Calculated properties

Within DFT (r2SCAN), orthorhombic YScNi2Si4 [Amm2, orthorhombic] is found to have a formation energy per atom of -0.81 eV/atom.

Within DFT (r2SCAN), monoclinic Ca2ZnAl2 [C2/m, monoclinic] is found to have a formation energy per atom of -0.29 eV/atom.

Within DFT (r2SCAN), tetragonal YAuIn3 [I4mm, tetragonal] is found to have a formation energy per atom of -0.45 eV/atom.

Within r2SCAN+rVV10, orthorhombic CsK2PuCl5 [Immm, orthorhombic] is found to have a formation energy per atom of -2.24 eV/atom.

Within r2SCAN+U+rVV10, triclinic CsPb2MnCl8 [P-1, triclinic] is found to have a formation energy per atom of -1.50 eV/atom.

Within DFT (r2SCAN), tetragonal Y5Ir4In [P4/mmm, tetragonal] is found to have a formation energy per atom of -0.83 eV/atom.

Within DFT (r2SCAN), cubic Cs8Ga5H15 [Fd-3, cubic] is found to have a formation energy per atom of -0.30 eV/atom.

Within DFT (r2SCAN), La2NiGe3 [Pmm2] is found to have a formation energy per atom of -0.84 eV/atom.

Within DFT (r2SCAN), hexagonal BaCaNi4Ge2 [P-6m2, hexagonal] is found to have a formation energy per atom of -0.40 eV/atom.

monoclinic Ba8ZnGe2 [C2/m, monoclinic] was studied in DFT (r2SCAN), where its formation energy per atom equals -0.33 eV/atom.

triclinic BaCuPd2F8 [P-1, triclinic] was studied in DFT (r2SCAN), where its formation energy per atom equals -2.16 eV/atom.

Within r2SCAN+rVV10, triclinic C19H14Cl2O2 [P-1, triclinic] is found to have a formation energy per atom of 0.01 eV/atom.

Pb2US4I [C2/m] was studied in r2SCAN+rVV10, where its formation energy per atom equals -1.04 eV/atom.

Within DFT (r2SCAN), trigonal YHfCu2Sn2 [P-3m1, trigonal] is found to have a formation energy per atom of -0.48 eV/atom.

orthorhombic Gd4CCl6 [Pbam, orthorhombic] was studied in r2SCAN+rVV10, where its formation energy per atom equals -2.15 eV/atom.

TiPd9Sb2 [P4/mmm] was studied in DFT (r2SCAN), where its formation energy per atom equals -0.46 eV/atom.